Crystal & System & Theory & R(P-Si) in the transition-state geometry, new bond [Å] & R(H-Si) in the transition-state geometry, new bond [Å] & R(P-H) in the transition-state geometry, bond broken [Å] & Lower bound on the imaginary frequency of the transition state [1/cm] \\
\hline
clean silicon (001) 2×1 surface under an equibiaxial in-plane strain of −3.0% & reaction PH3(g) → PH2* + H* (dissociative adsorption) at the two atoms of one dimer (bare Si and bare Si), surface cell area 2.22 nm² & r2SCAN+rVV10 & 2.28 & 2.01 & 1.59 & 932 \\